Computed values

HISS predicts that the (11-20) surface of Co2PtTe6 (space group P-31m) (13.4 Å film) has a density of electronic states g(E) within roughly 0.2 eV on either side of the Fermi level of 0.537 states/eV per atom.